Simulation summary

At the r2SCAN + T-matrix and Boltzmann transport level, O<sub>N</sub> in β-silicon nitride (N 2c site on the threefold axis, +1 charge state, free-carrier scattering neglected, defect concentration 1 × 10²⁰ cm⁻³, directionally averaged) (remark: this method missed its lab check on dopants that give free carriers; the defect's scattering is probably a little low; this method makes the pure crystal's conductivity far too high) shows an increase in thermal resistivity at room temperature of 0.47 m K/kW.